{"compound": "amorphous SiO2 with 4.1 F per nm²", "system": "etch step (*O)SiF3 + H(g) → *O• + SiHF3(g) (H• breaking the last Si-O back bond, from the Si side; once the site has reacted with 2 HF), at a site where one Si atom starts bonded to F at 1.56, F at 1.57, F at 1.57, O at 1.60 Å, 1.45 nm² cell", "method": "RPBE//r²SCAN+rVV10", "remark": "r2SCAN+rVV10 missed its lab check on barriers; one patch of a glass that a learned potential made; one site of one small amorphous model; other bonds change too; semilocal DFT tends to lower or remove radicals' barriers; the surface is metastable, as it has a lower form", "barrier height above an intermediate [eV]": 1.82, "energy of the TS referenced to the separated reactants [eV]": 1.87, "activation energy of the reverse reaction, measured from an intermediate [eV]": 1.47, "overall energy barrier, desorption included (largest energy rise from any state to any later state) [eV]": 1.87}